{"compound": "NaCa₂Fe₂N₃", "space_group": "Cc, no. 9", "method": "DFT (r2SCAN)", "mean distance between the calcium site and the 5 closest atoms [Å]": 2.591}